Simulation summary

rhombohedral BaMg2O8P2 in R-3; GGA-PBEsol; long-wavelength refractive index (mean over directions): 1.714; birefringence (extraordinary less ordinary index): -0.003
AuAsO2 in P21/m; r2SCAN meta-GGA; long-wavelength refractive index (mean over directions): 2.498